First-principles data

compound	symmetry	theory	remark	result
AuGaTiS4	P2_1/c, No. 14	r2SCAN+rVV10	-	ΔHf -0.94 eV/atom
NiMoO4 (nickel molybdate)	I4_1md, No. 109	r2SCAN+U	not an altermagnet	degree of spin polarisation of a current flowing in the best direction 0.00 %; maximum altermagnetic spin splitting 0.00 eV; mean altermagnetic band splitting 0.000 eV
Sn2WO7	P-1, No. 2	r2SCAN+rVV10	-	calculated direct gap Eg^dir 3.08 eV
Cu4WO5	I4	r2SCAN	-	ΔHf -1.19 eV/atom